Calculations on a Ga antisite on the As site adjacent to As-site Te (Ga<sub>As</sub>–Te<sub>As</sub>) in gallium arsenide (charge -1, atom: As with 4 Ga at 2.43 to 2.48 Å, 4.0 Å from the defect) with r2SCAN meta-GGA yield a ground-state partial charge on arsenic from Bader analysis of -0.67 e and a Δq<sub>Bader</sub>(As) relative to the pristine bulk of 0.00 e.